DFT results

Compound	Space group	Functional	Remark	E_form [eV per atom]
L12 MnPt3	#221	RPA@PBEsol	doubtful: it includes the strain energy of another functional's geometry	-0.46